## AcNpO4 [R-3m]
r²SCAN+U results
density: 9.96 g/cc
E_compound − E_competing phases: 41 meV atom⁻¹

## NaSr2Y2AsS4 [C2/m]
r²SCAN results
modulus of rigidity (G): 38 GPa
elastic modulus (E): 94 GPa